DFT results

formula & space group & system & functional & remark & result \\
\hline
rock-salt TiN(001) / bcc Mo(110) junction & - & stack given from the bottom upwards, 5:7 matched surface cells, coherency strain up to 2.6%, azimuthal misorientation 9° between successive crystals' close-packed rows & r²SCAN + Landauer transport & this method missed its lab check on sharp joins of pure metals; an idealized interface & Sharvin-corrected specific resistance 1.01 fΩ m²; mode-averaged reflection probability of electrons injected from the bottom TiN electrode 52.4 %; average electron reflection coefficient, incident from the top Mo 55.9 %; areal Landauer conductance 0.5349 ×10¹⁵ S/m² \\
α-aluminium oxide & R$\bar{3}$c & defect pair of a substitutional C impurity at the Al site and a substitutional C impurity at the Al site, charge -4, C1 symmetry, local vibrational mode: the 3rd highest of 5, mainly a stretch of O-C & HSE06 at r²SCAN's lattice & its lab check passed, but had no case like this & harmonic vibrational wavenumber 1181 cm⁻¹ \\
amorphous In-Ga oxide (In:Ga = 3:1) & - & O atom (bonded to 2 In and 1 Ga at 1.83 to 2.18 Å), defect-free, quenched sample 1 & r²SCAN & such values missed their lab check; a learned potential made the glass & ¹⁷O QCC (C_Q) 4.51 MHz; quadrupolar asymmetry 0.53 \\
dissociation of H from adsorbed BHOC(CF$_{3}$)(CHC(CF$_{3}$)(O)), leaving BOC(CF$_{3}$)(CHC(CF$_{3}$)(O))* with H* also adsorbed, at Cu(111) & - & - & RPBE//rev-vdW-DF2 & not checked against measurements & reaction energy relative to isolated adsorbed species, without coadsorbate interactions -0.78 eV \\
amorphous mixed oxide of indium, gallium and zinc in the atomic proportions 1:3:6 & - & Ga atom (bonded to 4 O; 2.73 Å from the defect) (the lower in coupling of 2 such) at an O vacancy holding two H (charge +2; as one H on metal and a hydroxyl; the missing O was bonded to 1 Ga and 3 Zn; nearest metals Ga at 1.7 Å, Zn at 2.0 Å, Zn at 2.1 Å, Zn at 2.4 Å and Ga at 3.3 Å) & r²SCAN & such values missed their lab check; a learned potential made the glass; includes a lasting rearrangement of the glass; the sign means little, as η is near 1 & ⁷¹Ga quadrupole coupling constant (C_Q) 10.9 MHz; quadrupolar asymmetry 0.91 \\
reaction RuCp2* + O* → Ru(cyclo[CCHCHCHCH])(Cp)* + OH* on Ru(0001) precovered with 10.1 O per nm² & - & surface cell area 1.59 nm² & harmonic transition-state theory on rev-vdW-DF2 & this method missed its lab check on clean surfaces' barriers; includes a transfer of charge that depends on the cell, and is probably overstated; may be too fast, as any rise to the separated fragments isn't counted & common logarithm of the rate constant of the forward reaction in s⁻¹ per site, at 200 °C and unit coverages 0.3; common logarithm of the rate constant of the forward reaction in s⁻¹ per site, at 300 °C and unit coverages 2.3; common logarithm of the rate constant of the forward reaction in s⁻¹ per site, at 400 °C and unit coverages 3.7 \\
amorphous indium gallium oxide with an atomic In:Ga ratio of 1:5 & - & Ga atom (bonded to 5 O; 3.50 Å from the defect) at interstitial H (charge -1; as H on metal; nearest metals Ga at 1.7 Å, Ga at 1.8 Å, Ga at 2.3 Å, Ga at 2.8 Å and In at 3.3 Å) & r²SCAN & not checked against measurements; a learned potential made the glass; usually not the lowest form at this charge; without the cell's charged background, about 0.2 eV higher per unit of positive charge; with the core hole its sign may differ & Ga 1s binding energy shift in the initial-state approximation, relative to the Ga mean in the pristine film -0.07 eV; initial-state ΔBE(Ga 1s) vs. the same atom without the defect -0.12 eV \\
clean TiN(100) & - & reaction [C5H9O2]* + Ru(tmm)(CO)3 → [C5H9O2]Ru(tmm)(CO)2* + CO (Ru(tmm)(CO)3 = tricarbonyl(trimethylenemethane)ruthenium) at a full inhibitor layer of pivalic acid (bound by tBuCOOH → C5H9O2* + ½ H2; 3.9 per nm²), surface cell area 1.78 nm², p = 10 Pa & transition-state theory on r²SCAN+rVV10 & not checked against measurements; from a constrained structure, not a true saddle; its electronic state is in doubt; the reference layer relaxed to a lower form; with estimated vibrations & log10 of the forward prefactor in s⁻¹ at 250 °C, with the adsorbed state as the initial state 11.3; log10 of the rate constant from the adsorbed state in s⁻¹ at 250 °C -76.0 \\
H-atom loss on electron ionization of gaseous AlH$_{3}$ (products: AlH$_{2}$⁺ + H + 2 e⁻) & - & - & PBE0-D3(BJ)//ωB97X-D3(BJ) & not checked against measurements & thermodynamic threshold (T = 0 K) 10.59 eV \\
bare (110) face of tungsten & - & reaction [C2H6N]* + AlMe3 → Me* + [C2H6N]AlMe2 (AlMe3 = trimethylaluminium) at a full inhibitor layer of bis(dimethylamino)dimethylsilane (bound by SiMe2(NMe2)2 → SiC4H12N* + C2H6N*; 1.3 per nm²), 1.48 nm² supercell & rev-vdW-DF2//r²SCAN+rVV10 & not checked against measurements & overall reaction energy, separated reactants to separated products 0.08 eV \\
amorphous SiO$_{2}$ with 4.1 OH groups/nm² & - & O atom (in C7H9O2Si; bonded to H and Si; accepting an H bond from O) of the adsorbed product of the step O-SiPh(OMe)2* + H2O → O-SiPh(OH)(OMe)* + MeOH (earlier: SiPh(OMe)3 binds at O-H and loses OMe as MeOH), coverage 0.69 × 10¹⁴ cm⁻² & r²SCAN+rVV10 & one small patch, and a learned potential made the glass; the surface is metastable, as it has a lower form; the product may have lower forms & O–H bond length 0.96 angstrom; O–Si bond length 1.65 angstrom; acceptor···H separation in the H bond accepted from O–H 1.82 angstrom; z coordinate relative to the highest non-hydrogen atom of the slab without adsorbate 1.0 angstrom \\
isolated neutral Sn–Tl atom pair & - & state: lowest found, energy reference: free atoms & scalar-relativistic r²SCAN & not checked against measurements; lacks spin-orbit coupling, which matters here & interatomic potential energy U(r) at r = 1.2 Å 145.2 eV; interatomic potential energy U(r) at r = 1.3 Å 93.78 eV; interatomic potential energy U(r) at r = 1.4 Å 60.72 eV; interatomic potential energy U(r) at r = 1.5 Å 39.38 eV; interatomic potential energy U(r) at r = 1.6 Å 25.46 eV; interatomic potential energy U(r) at r = 1.8 Å 10.25 eV \\
cyclic surface species cyclo[CH(SiCl$_{3}$)CHCHCHCH] on the mixed cobalt/silicon-terminated CoSi(100) face & - & - & detailed balance with unit sticking on r²SCAN+rVV10//rev-vdW-DF2 & the same calculation in rev-vdW-DF2 missed its lab check on binding energies; the slab's lower magnetic state isn't used & lg(k$_{des}$/s⁻¹) at T = 200 °C 0.4; lg(k$_{des}$/s⁻¹) at T = 300 °C 3.5; lg(k$_{des}$/s⁻¹) at T = 400 °C 5.7 \\
amorphous InGaZnO4 of low density (5.53 g/cm³) & - & O atom (neighbours Ga at 1.81 Å (which has 4 O), Zn at 2.11 Å (4 O), In at 2.24 Å (4 O), In at 2.49 Å (5 O); 2.14 Å from the defect) at an O vacancy (charge +2; the missing O was bonded to 2 In and 1 Ga; nearest metals In at 2.2 Å, Ga at 2.3 Å, In at 2.4 Å, In at 3.3 Å and Ga at 3.6 Å) & r²SCAN & not checked against measurements; a learned potential made the glass; without the cell's charged background, about 0.2 eV higher per unit of positive charge; with the core hole its sign may differ & O 1s binding energy shift in the initial-state approximation, relative to the O mean in the pristine film 1.22 eV; initial-state ΔBE(O 1s) vs. the same atom without the defect 1.22 eV \\
AlN(10-10), with one NH2 on each top Al and one H on each top N & - & adsorbed product of the step N-AlMeCl* + NH3 → N-AlCl(NH2)* + CH4 (earlier: AlMe2Cl monomer binds at N-H and loses Me as CH4), coverage 1.08 per nm² & r²SCAN on r²SCAN+rVV10 geometries & the product may have lower forms & ΔVL on adsorption with respect to the adsorbate-free substrate 0.39 eV \\
asymmetric 91° (9 $\bar{1}$ 2)/(0 1 $\bar{5}$) GB in C11b-WSi$_{2}$ & - & - & r²SCAN & a lower structure may exist & areal excess volume 0.39 angstrom; shortest Si–Si interatomic distance 2.34 angstrom; nearest-neighbour Si–W spacing (minimum) 2.43 angstrom; shortest W–W interatomic distance 2.68 angstrom \\
(Mg_Ti–V_O) defect associate at the 180° domain wall lying in the (100) plane of tetragonal BaTiO$_{3}$ & - & ab plane clamped to a SrTiO$_{3}$ substrate, net defect charge 0, positions (0.5, 0.5, 0.5) and (0.5, 0.5, 0) in the non-polar parent unit cell, 65 Å² of wall per defect pair, wall kept flat as it moves & r²SCAN+rVV10 & not checked against measurements & domain-wall propagation barrier in the absence of the defect, at equal wall area 0.296 eV \\
gas-phase reaction SeCl(OtBu) → SeCl + OtBu & - & - & a collision-limit estimate on ωB97M-V//PBE0-D3(BJ) & not checked against measurements & upper-bound log10 k(p→∞) at 200 °C, with k in s⁻¹ -7.0; upper-bound log10 k(p→∞) at 300 °C, with k in s⁻¹ -2.6; upper-bound log10 k(p→∞) at 400 °C, with k in s⁻¹ 0.6 \\
NH$_{2}$- and H-passivated Si(100)-2×1 (one of each per dimer, NH$_{2}$ lining one side of the row and H the other) & - & N atom (in C9H24HfN3; bonded to 2 C and Hf; one of 3 alike) of the adsorbed product of the step N-H* + Hf(NEtMe)4 → N-Hf(NEtMe)3* + HNEtMe, coverage 0.85 × 10¹⁴ cm⁻² & PBEsol ΔSCF on r²SCAN+rVV10 geometries & not checked against measurements; the product may have lower forms & binding-energy offset of the N 1s photoemission line from that of N bonded to one Hf and 2 C in Hf(NMeEt)4 gas -1.33 eV \\
isolated neutral Re–Hg atom pair & - & state: lowest found, energy reference: free atoms & scalar-relativistic CCSD(T) & not checked against measurements & interatomic potential energy U(r) at r = 0.45 Å 7882.1 eV; interatomic potential energy U(r) at r = 1 Å 336.9 eV; interatomic potential energy U(r) at r = 1.1 Å 213.3 eV \\
electron-impact ion-pair formation from gas-phase IrO$_{2}$Br giving IrOBr⁺ and O⁻ & - & - & PBE0-D3(BJ)//ωB97X-D3(BJ) & not checked against measurements & thermodynamic threshold (T = 0 K) 13.21 eV \\
β-Si$_{3}$N$_{4}$(0001) surface with 6.0 NH$_{2}$/nm² and 6.0 NH/nm² & - & reaction N-H* + RuCp2 → N-Ru(C5H5)* + CpH (first ligand exchange), 1.50 nm² surface cell & transition-state theory on HSE06-D3(BJ)//r²SCAN+rVV10 & r2SCAN+rVV10 missed its lab check on barriers; the products lie above the transition state & log10 of the rate constant in s⁻¹ from the adsorbed state at 100 °C -24.0; log10 of the rate constant in s⁻¹ from the adsorbed state at 200 °C -16.3; log10 of the rate constant in s⁻¹ from the adsorbed state at 300 °C -11.2; log10 of the rate constant in s⁻¹ from the adsorbed state at 400 °C -7.7 \\
gas-phase dissociative electron attachment e⁻ + SiEt(OMe)3 → Si(OMe)3⁻ + C2H5 & - & - & r²SCAN-D4//ωB97X-D3(BJ) & not checked against measurements & thermodynamic threshold (T = 0 K) 2.36 eV \\
surface reaction CHCHO_ads → C$_{2}$H$_{2}$_ads + O_ads on single-crystal Ir(111) & - & - & RPBE//rev-vdW-DF2 & not checked against measurements & reaction energy relative to isolated adsorbed species, without coadsorbate interactions 0.06 eV \\
AlCl3 adsorbed on bare MgO(100) & - & coverage 0.71 per nm², intact & ωB97M-V//r²SCAN+rVV10 & not checked against measurements; counts from the monomer, though the vapour can be largely dimers & adsorption energy (negative if bound) -2.92 eV \\
gaseous Rh(MeCp)(cod)⁻ & - & doublet, anion of: (1,5-cyclooctadiene)(methylcyclopentadienyl)rhodium & ωB97X-D3(BJ) & the ion is at best metastable & zero-point vibrational energy 7.916 eV \\
isolated neutral V–Re atom pair & - & collision: head-on, energy: CM frame, electronic state: lowest found & scalar-relativistic MP2 & not checked against measurements & distance of closest approach at 300 eV 0.835 angstrom; distance of closest approach at 1000 eV 0.628 angstrom; distance of closest approach at 3000 eV 0.4518 angstrom \\
adsorbed SiI$_{4}$ on tetragonal MoSi$_{2}$(112) (Si termination, Si precoverage 7.3 nm⁻²) & - & surface cell area 1.24 nm² & optB88-vdW//rev-vdW-DF2 & the same calculation in rev-vdW-DF2 missed its lab check on clean surfaces; an adsorbate has partly split; an adsorbed state may be short-lived; the search may have missed a lower arrangement of the layer; it binds differently on the clean surface & change in adsorption energy relative to the clean surface (positive = weaker binding) 1.14 eV \\
gaseous Zr(MeCp) & - & name: (methylcyclopentadienyl)zirconium & ωB97M-V without VV10//ωB97X-D3(BJ) & not checked against measurements; a ground state's spin is unsure & mean static electronic polarizability ⟨α⟩ 32.4 Å3 \\
amorphous indium zinc oxide with an atomic In:Zn ratio of 1:3 & - & In atom (bonded to 6 O at 2.11 to 2.29 Å), defect-free, melt-quenched sample 4 & r²SCAN with semicore states & such values missed their lab check, which had only other elements; a learned potential made the glass & ¹¹⁵In nuclear quadrupole coupling constant (C_Q) 144 MHz \\
(530) symmetric tilt boundary between bcc Mo grains with a Σ17 misorientation about [001] & - & - & RPBE & not checked against measurements & work of separation, W$_{sep}$ 3.92 J/m² \\
amorphous gallium zinc oxide with an atomic Ga:Zn ratio of 5:1 & - & O atom (neighbours Ga at 1.81 Å (which has 4 O), Zn at 1.90 Å (4 O), Zn at 1.97 Å (5 O); 2.46 Å from the defect) at an O vacancy holding two H (charge +1; as unbonded H and H on metal; the missing O was bonded to 3 Ga; nearest metals Ga at 1.7 Å, Ga at 2.1 Å, Ga at 2.5 Å, Ga at 3.0 Å and Ga at 3.4 Å) & HSE06 on r²SCAN geometries & a learned potential made the glass; this form is never the stable one in HSE06 & integrated s spin density within the atom's PAW sphere 0.003 electrons; p-projected spin density integrated over the atomic PAW sphere 0.046 electrons \\